{"formula": "TiNi4As2", "sg": "P42/mnm", "xc": "DFT (PBE)", "calculated VBM–CBM gap [eV]": 0.00}
{"formula": "Ge3Si2", "sg": "Cm", "case": "B substituting for Si (next to 3 Ge and 1 Si), 12.5% B", "xc": "r2SCAN meta-GGA", "calculated maximum gap around the Fermi energy [eV]": 0.505, "calculated E_LUMO − E_HOMO [eV]": 0.000, "expt.": "Si0.4Ge0.6 (alloy, amorphous): optical gap 1.53 eV (film, hydrogenated (about 10 at.% H), E04 gap (absorption 10^4 cm-1), photothermal deflection spectroscopy)"}